Ac₂SnO₂ (space group I4/mmm)
functional: r²SCAN+rVV10
calculated bandgap energy: 0.2 eV

Ag₂Ti₄O₉ (space group C2/m)
functional: DFT-r2SCAN
b-axis hole effective mass: 1.4 m₀
hole effective mass along [100]: 8.9 m₀